Relaxed structures from a DFT study of the gas-phase ligand exchange Co(Me-amd)2 + Al(CH3)3 → Co(Me-amd)(CH3) + Al(Me-amd)(CH3)2; Me-amd: N,N'-dimethylacetamidinate

They can include metastable forms and fragments. Learned potentials proposed many of the starting structures.

A free molecule (5 C, 1 Co, 12 H and 2 N atoms, quartet), relaxed in ωB97X-D3(BJ):
20
pbc="F F F"
Co 1.3 0.698 0.742
C 3.167 1.062 1.315
H 3.359 0.622 2.312
H 3.92 0.645 0.624
H 3.372 2.145 1.401
C 0.312 -2.415 0.071
H -0.497 -2.874 0.669
H 1.266 -2.777 0.48
H 0.232 -2.803 -0.962
N 0.299 -0.972 0.125
C -0.709 -0.228 -0.301
C -1.979 -0.754 -0.916
H -2.116 -0.321 -1.919
H -1.977 -1.847 -0.999
H -2.844 -0.446 -0.309
N -0.487 1.074 -0.112
C -1.458 2.078 -0.481
H -1.679 2.077 -1.565
H -1.062 3.073 -0.231
H -2.419 1.962 0.055

The products' complex (1 Al, 11 C, 1 Co, 27 H and 4 N atoms, quartet), relaxed in ωB97X-D3(BJ):
44
pbc="F F F"
Co -0.701 -1.212 -0.925
C 2.52 -1.545 -0.55
H 3.47 -0.995 -0.433
H 2.417 -2.22 0.31
H 2.58 -2.168 -1.458
N 1.353 -0.659 -0.585
C 1.256 0.214 -1.664
C 2.49 0.806 -2.285
H 3.188 1.129 -1.5
H 3.001 0.041 -2.892
H 2.253 1.657 -2.935
N 0.041 0.42 -2.041
C -0.318 1.375 -3.073
H 0.041 2.392 -2.838
H 0.083 1.084 -4.058
H -1.412 1.415 -3.154
C -3.143 -1.374 0.769
H -2.979 -2.383 0.366
H -3.405 -1.479 1.835
H -4.01 -0.945 0.236
N -1.926 -0.598 0.569
C -1.777 0.583 1.112
C -2.916 1.322 1.777
H -3.833 0.725 1.82
H -2.636 1.618 2.799
H -3.135 2.245 1.22
N -0.559 1.16 1.077
C -0.454 2.584 1.374
H -1.101 3.192 0.718
H -0.707 2.83 2.421
H 0.581 2.907 1.207
Al 1.009 0.072 1.202
C 2.55 1.243 1.617
H 2.446 1.747 2.595
H 2.735 2.037 0.871
H 3.477 0.645 1.679
C -1.207 -2.967 -1.741
H -2.231 -2.957 -2.16
H -1.174 -3.781 -0.991
H -0.528 -3.262 -2.562
C 0.717 -1.486 2.375
H 1.653 -1.847 2.836
H 0.036 -1.227 3.207
H 0.257 -2.342 1.852

An intermediate (1 Al, 11 C, 1 Co, 27 H and 4 N atoms, quartet), relaxed in ωB97X-D3(BJ):
44
pbc="F F F"
Co -0.252 -0.044 -0.578
C -1.077 -3.118 -1.854
H -0.131 -3.516 -1.456
H -1.892 -3.727 -1.418
H -1.071 -3.298 -2.945
N -1.173 -1.719 -1.507
C -2.158 -0.938 -1.906
C -3.327 -1.374 -2.753
H -3.294 -2.445 -2.987
H -3.338 -0.806 -3.696
H -4.271 -1.154 -2.232
N -2.023 0.318 -1.474
C -2.978 1.347 -1.805
H -2.648 2.299 -1.363
H -3.076 1.511 -2.896
H -3.991 1.136 -1.411
C 2.849 1.019 2.743
H 2.475 1.638 3.578
H 3.365 0.145 3.177
H 3.602 1.612 2.208
N 1.798 0.641 1.809
C 0.775 -0.108 2.235
C 0.744 -0.521 3.69
H 1.644 -1.105 3.933
H -0.136 -1.12 3.942
H 0.755 0.371 4.334
N -0.169 -0.466 1.387
C -1.302 -1.267 1.84
H -1.899 -0.755 2.614
H -0.995 -2.254 2.229
H -1.958 -1.449 0.978
Al 1.848 1.252 -0.001
C 0.19 2.377 -0.276
H 0.601 3.261 0.25
H -0.001 2.699 -1.312
H -0.781 2.193 0.207
C 1.929 -0.395 -1.227
H 2.5 0.094 -2.036
H 1.252 -1.093 -1.748
H 2.631 -1.04 -0.671
C 3.49 2.284 -0.334
H 3.589 3.168 0.321
H 4.409 1.683 -0.213
H 3.495 2.661 -1.372

An intermediate (1 Al, 11 C, 1 Co, 27 H and 4 N atoms, quartet), relaxed in ωB97X-D3(BJ):
44
pbc="F F F"
Co 0.44 0.04 -0.529
C 1.844 1.131 -3.422
H 2.802 1.294 -2.905
H 2.034 0.406 -4.237
H 1.564 2.092 -3.896
N 0.865 0.668 -2.47
C -0.377 0.376 -2.827
C -0.868 0.523 -4.246
H -0.681 1.546 -4.605
H -1.938 0.304 -4.342
H -0.309 -0.159 -4.905
N -1.121 -0.063 -1.815
C -2.496 -0.475 -1.951
H -2.854 -0.834 -0.975
H -3.167 0.35 -2.26
H -2.632 -1.305 -2.67
C 1.499 2.68 0.969
H 0.871 3.576 0.826
H 2.036 2.778 1.928
H 2.248 2.669 0.165
N 0.73 1.453 0.9
C -0.238 1.163 1.717
C -0.809 2.103 2.744
H -0.178 2.989 2.881
H -0.922 1.587 3.708
H -1.81 2.437 2.428
N -0.739 -0.092 1.56
C -2.102 -0.357 2.005
H -2.819 0.361 1.572
H -2.206 -0.33 3.105
H -2.394 -1.361 1.673
Al 0.546 -1.564 1.587
C -0.505 -3.228 1.71
H -1.106 -3.297 2.634
H -1.198 -3.357 0.859
H 0.164 -4.107 1.706
C 1.883 -1.145 2.974
H 2.451 -0.228 2.741
H 2.621 -1.956 3.104
H 1.408 -0.99 3.96
C 1.636 -1.74 -0.203
H 2.019 -2.602 0.377
H 1.264 -2.186 -1.14
H 2.542 -1.153 -0.433
